Calculations on CsRbAg6Te4 (C2/m) (+0.8% uniaxial strain along [001]) with HSE06 yield a longest distance from Ag to its first shell of neighbours of 3.121 Å and a mean transverse strain of -0.309 %.
With r2SCAN, we obtain for Ag2SnSe3 (Cmc21) (-1.5% biaxial strain in the (001) plane) a longest distance from Ag to its first shell of neighbours of 2.680 Å and a strain normal to the (001) plane of 1.475 %.
With r2SCAN, we obtain for Ag5Al4 (P-1) (-1.5% uniaxial strain along [001]) a longest distance from Ag to its first shell of neighbours of 3.001 Å and a mean transverse strain of 0.485 %.
With PBEsol, we obtain for Pt2NiAgCo8 (P2/m) (-2% uniaxial strain along [010]) a longest distance from Ag to its first shell of neighbours of 2.747 Å and a mean transverse strain of 0.867 %.
Calculations on Ag3Al5 (Cm) (+2% biaxial strain in the (001) plane) with r2SCAN yield a longest distance from Ag to its first shell of neighbours of 2.981 Å and a strain normal to the (001) plane of -1.967 %.
Calculations on Co3RuAg6Cu6 (Pm) (-0.5% uniaxial strain along [100]) with PBEsol yield a longest distance from Ag to its first shell of neighbours of 2.825 Å and a mean transverse strain of 0.171 %.
Calculations on La6AgAuO12 (C2/m) (-1.5% biaxial strain in the (001) plane) with HSE06 yield a longest distance from Ag to its first shell of neighbours of 1.981 Å and a strain normal to the (001) plane of 1.708 %.
Calculations on Ag2GeS3 (Cmc21) with HSE06 yield a longest distance from Ag to its first shell of neighbours of 2.625 Å.
With r2SCAN, we obtain for Ag2Cu3CoSn2 (Pm) (at 8 GPa) a longest distance from Ag to its first shell of neighbours of 3.036 Å and a change in volume of -5.702 %.
Calculations on LaCuAg3Si2 (Amm2) (+1.5% biaxial strain in the (001) plane) with r2SCAN yield a longest distance from Ag to its first shell of neighbours of 3.056 Å and a strain normal to the (001) plane of -1.791 %.
With r2SCAN, we obtain for Ag9Cu (C2/m) (-1% uniaxial strain along [001]) a longest distance from Ag to its first shell of neighbours of 2.977 Å and a mean transverse strain of 0.361 %.
With r2SCAN, we obtain for Ag4Sn (C2/m) (+2.4% biaxial strain in the (100) plane) a longest distance from Ag to its first shell of neighbours of 3.059 Å and a strain normal to the (100) plane of -3.385 %.
With r2SCAN, we obtain for LiAgAl2Sn2Se8 (Imm2) (+1.5% uniaxial strain along [001]) a longest distance from Ag to its first shell of neighbours of 2.616 Å and a mean transverse strain of -0.571 %.
With r2SCAN, we obtain for Ni2AgCu6Sn3 (Imm2) (at 5 GPa) a longest distance from Ag to its first shell of neighbours of 2.763 Å and a change in volume of -3.386 %.
With r2SCAN, we obtain for Ag2ZnGa2S5 (Cm) (-0.5% biaxial strain in the (001) plane) a longest distance from Ag to its first shell of neighbours of 2.555 Å and a strain normal to the (001) plane of 0.586 %.
With r2SCAN, we obtain for RbAg3I6 (Cmmm) (at 3 GPa) a longest distance from Ag to its first shell of neighbours of 2.972 Å and a change in volume of -11.21 %.
With r2SCAN, we obtain for PtAgCuAl (Pmmm) (+0.8% biaxial strain in the (001) plane) a longest distance from Ag to its first shell of neighbours of 2.846 Å and a strain normal to the (001) plane of -0.934 %.
Calculations on W2CoAg (Pmm2) (at 6 GPa) with r2SCAN yield a longest distance from Ag to its first shell of neighbours of 2.844 Å and a change in volume of -2.309 %.
Calculations on C12H8AgN5O3 (C2) (at 1.5 GPa) with HSE06+D3 yield a longest distance from Ag to its first shell of neighbours of 2.212 Å and a change in volume of -8.619 %.
With PBEsol, we obtain for Ag4Co (Ibam) (+1.5% uniaxial strain along [100]) a longest distance from Ag to its first shell of neighbours of 3.256 Å and a mean transverse strain of -0.585 %.
Calculations on TaCoAg (Cmcm) with r2SCAN yield a longest distance from Ag to its first shell of neighbours of 3.302 Å.
With r2SCAN, we obtain for K4CuAgSbBi (Cm) (+1% uniaxial strain along [001]) a longest distance from Ag to its first shell of neighbours of 3.338 Å and a mean transverse strain of -0.272 %.
With HSE06, we obtain for Ag3LaGa2O6 (C2/m) (+2% uniaxial strain along [100]) a longest distance from Ag to its first shell of neighbours of 2.084 Å and a mean transverse strain of -0.468 %.
With r2SCAN, we obtain for 4H hexagonal Ag (+1% uniaxial strain along [11-20]) (remark: doubtful) a longest distance from Ag to its first shell of neighbours of 2.920 Å.